First-principles data

At the DFT-r2SCAN level, Cd2PbSe2S (Cm) (remark: doubtful: the cell and its end members may not have kept one structure) shows an E_mix (ref. PbCd2S3 and PbCd2Se3, both Imm2) of -1.354 meV atom⁻¹.